Simulation summary

CuAu-type InGaAs$_{2}$, Ge replacing As, 1 in 16 by LDA (remark: doubtful) -> substitutional energy 1.0 eV
HgAlInS2Se2 (space group C2), Ag substituting for Hg, 1 in 5 by r²SCAN (remark: doubtful: it includes the strain energy of another functional's geometry) -> substitutional energy 1.0 eV
trigonal Ga$_{4}$Se$_{3}$S (space group No. 156), Zn replacing Ga (site 3 of 4), 1 in 16 by PBE+D3(BJ) (remark: doubtful) -> substitutional energy 0.7 eV
tetragonal Li$_{2}$InAlSe$_{4}$ (space group No. 82), Si replacing Al, 1 in 4 by PBEsol -> substitutional energy 2.4 eV
orthorhombic Ba$_{2}$SrHf$_{3}$O$_{9}$ (space group No. 65), N replacing O (site 4 of 4), 1 in 18 by r²SCAN (remark: doubtful: it includes the strain energy of another functional's geometry) -> substitutional energy 5.5 eV
NbSiAs (space group P4/nmm), In substituting for Si, 1 in 8 by PBE -> substitutional energy 2.1 eV
trigonal ZrSe$_{2}$ (space group No. 164), Sb replacing Se, under +0.75% of biaxial strain in the (0001) plane, 1 in 18 by LDA (remark: doubtful: it includes the strain energy of another functional's geometry) -> substitutional energy 2.2 eV
hexagonal WMoSe$_{4}$ (space group No. 187), Ta replacing W, 1 in 4 by vdW-DF-cx (remark: doubtful: it includes the strain energy of another functional's geometry) -> substitutional energy -0.8 eV
rhombohedral SnGe$_{3}$ (space group No. 160), Si replacing Ge (next to 4 Ge), under +0.5% of biaxial strain in the (0001) plane ({111} on the underlying cubic axes), 1 in 21 by LDA -> substitutional energy 0.2 eV
GaAl2N3 (space group P2), S substituting for N (next to 2 Al and 2 Ga), 1 in 12 by r2SCAN+D4 (remark: doubtful: it includes the strain energy of another functional's geometry) -> substitutional energy 3.4 eV
monoclinic Pb$_{4}$SnSe$_{5}$ (space group No. 12), In replacing Pb (site 1 of 2), 1 in 12 by MACE-MPA-0 (machine-learned potential) -> substitutional energy 0.3 eV
monoclinic NaO$_{4}$I (space group No. 15), N replacing O, 1 in 16 by PBEsol (remark: doubtful: it relaxed to a cell whose proportions differ from the given one's by over 8%) -> substitutional energy 4.6 eV
zircon ThGeO$_{4}$, Ta replacing Th, 1 in 6 by r²SCAN -> substitutional energy 6.3 eV
3C-SiC (space group No. 216), Sn replacing Si, 1 in 27 by MS2 (remark: doubtful: it includes the strain energy of another functional's geometry) -> substitutional energy 2.9 eV
Be2Al3GaO8 (space group Pm), Cd substituting for Al (site 2 of 3), 1 in 9 by optB88-vdW (remark: doubtful: it includes the strain energy of another functional's geometry) -> substitutional energy 7.7 eV
tetragonal Tl$_{6}$Sb$_{5}$Bi (space group No. 115), Ti replacing Tl (site 2 of 3), 1 in 12 by PET-OMAD-S (machine-learned potential) -> substitutional energy 0.1 eV
wurtzite BeTe, As replacing Te, 1 in 18 by r²SCAN -> substitutional energy 1.3 eV
W4S7Se (space group P3m1), Bi substituting for S (site 7 of 7), 1 in 21 by PET-OMat-S+D3(BJ) (machine-learned potential) -> substitutional energy 2.5 eV
cubic LuFe$_{2}$ (space group No. 227), Zn replacing Fe, 1 in 16 by PBEsol -> substitutional energy 0.1 eV
tetragonal Pd$_{6}$ZnPb (space group No. 123), Cd replacing Pb, 1 in 4 by LDA (remark: doubtful: it includes the strain energy of another functional's geometry) -> substitutional energy -0.1 eV
In3Ga4P7 (space group P1), Pb substituting for In (site 2 of 3), 1 in 6 by PET-OMat-S (machine-learned potential) -> substitutional energy 1.4 eV
rhombohedral Hf$_{3}$ZrMo$_{2}$N$_{6}$ (space group No. 146), Na replacing Zr, 1 in 4 by PBEsol -> substitutional energy 2.5 eV
triclinic Cu$_{2}$Al$_{5}$ (space group No. 2), Ga replacing Al (next to 8 Al and 4 Cu), 1 in 25 by PET-OMat-S (machine-learned potential) -> substitutional energy 0.2 eV
tetragonal Hf$_{3}$Ge$_{2}$ (space group No. 127), Zr replacing Hf (4-fold site), 1 in 18 by PBE -> substitutional energy -0.2 eV